First-principles data

HfPtCuIn (space group F-43m) / PBEsol / near-Fermi-level density of states (DOS, window half-width ≈ 0.2 eV) 0.366 states/eV per atom / mean magnitude of the group velocity on the Fermi surface 4.638 10⁵ m/s / G_VRH 40.37 GPa / VRH-averaged elastic modulus E 112.1 GPa / elastic constant C11 184.2 GPa / elastic constant C12 157.9 GPa
TaPd2 (space group Immm), -0.75% uniaxial strain along [001] / r2SCAN+SOC / near-Fermi-level density of states (DOS, window half-width ≈ 0.2 eV) 0.560 states/eV per atom / mean magnitude of the group velocity on the Fermi surface 5.286 10⁵ m/s / elastic strain energy 0.646 meV atom⁻¹ / uniaxial stress σ (positive in tension) -1.874 GPa
Zr6PtSb2 (space group P-62m), biaxially strained by +1.2% in the (11-20) plane / MS-B86bl / near-Fermi-level density of states (DOS, window half-width ≈ 0.2 eV) 0.692 states/eV per atom / elastic strain energy 3.898 meV atom⁻¹ / mean in-plane stress σ_∥ (positive = tensile) 2.360 GPa
MnAl (manganese aluminum) (space group P4/mmm), 5 GPa / HISS / near-Fermi-level density of states (DOS, window half-width ≈ 0.2 eV) 0.271 states/eV per atom / spin polarisation near the Fermi level -55.07 % / maximum local spin moment 3.991 μ_B [experimental value: MnAl (τ, P4/mmm) at ambient pressure: ordered moment = 1.94 μB (for Mn)]
Pd2SSe (space group P-4m2) / r2SCAN / near-Fermi-level density of states (DOS, window half-width ≈ 0.2 eV) 0.268 states/eV per atom / mean magnitude of the group velocity on the Fermi surface 1.976 10⁵ m/s / G_VRH 17.10 GPa / VRH-averaged elastic modulus E 48.54 GPa / elastic constant C11 138.6 GPa / elastic constant C12 45.90 GPa
CuGeNS (space group P63mc) / BEEF-vdW / near-Fermi-level density of states (DOS, window half-width ≈ 0.2 eV) 0.150 states/eV per atom
CdZn2WAs4 (space group I-42m) / vdW-DF2 / near-Fermi-level density of states (DOS, window half-width ≈ 0.2 eV) 0.280 states/eV per atom
CdLaAg2 (space group R-3m) / TPSS / near-Fermi-level density of states (DOS, window half-width ≈ 0.2 eV) 0.807 states/eV per atom / mean magnitude of the group velocity on the Fermi surface 4.359 10⁵ m/s
Ta2MoWC2 (space group P3m1) / rSCAN / near-Fermi-level density of states (DOS, window half-width ≈ 0.2 eV) 0.366 states/eV per atom
Ni3Ga (space group I4/mmm) / LDA / near-Fermi-level density of states (DOS, window half-width ≈ 0.2 eV) 1.270 states/eV per atom / mean magnitude of the group velocity on the Fermi surface 1.871 10⁵ m/s
Ta2TiV2N5 (space group P3m1) / HSE06 / near-Fermi-level density of states (DOS, window half-width ≈ 0.2 eV) 0.202 states/eV per atom
MnCuZn6 (space group P4/mmm) / HSE06 / near-Fermi-level density of states (DOS, window half-width ≈ 0.2 eV) 0.224 states/eV per atom / spin polarisation near the Fermi level -14.66 % / maximum local spin moment 4.201 μ_B
V5Mo2 (space group I4/mmm), 5 GPa / AM05 / near-Fermi-level density of states (DOS, window half-width ≈ 0.2 eV) 1.179 states/eV per atom
Sc2GeSe (space group R-3m), shear strain of +2.25% between the [0001] and [1-100] directions / HISS / near-Fermi-level density of states (DOS, window half-width ≈ 0.2 eV) 0.093 states/eV per atom / elastic strain energy 2.111 meV atom⁻¹ / shearing stress 1.450 GPa
VGeO4 (space group I-4) / LDA / near-Fermi-level density of states (DOS, window half-width ≈ 0.2 eV) 0.555 states/eV per atom / spin polarisation near the Fermi level 99.72 % / maximum local spin moment 0.875 μ_B
BaLaIr2Ge2 (space group P4mm) / PBEsol / near-Fermi-level density of states (DOS, window half-width ≈ 0.2 eV) 0.531 states/eV per atom / G_VRH 35.55 GPa / VRH-averaged elastic modulus E 86.90 GPa / elastic constant C11 151.8 GPa / elastic constant C12 58.45 GPa / elastic constant C13 26.31 GPa